{"formula": "niobium metal (Nb)", "sg": "#229", "case": "Nb-site P impurity at the screw dislocation (b = 1/2⟨111⟩), slip vector 1/2⟨111⟩, line sense along ⟨111⟩, one defect per 8.5 Å of dislocation length", "xc": "GGA-PBEsol", "distance from P to its nearest atom (in the bulk) [Å]": 2.78, "Löwdin charge of P (in the bulk) [e]": -0.24}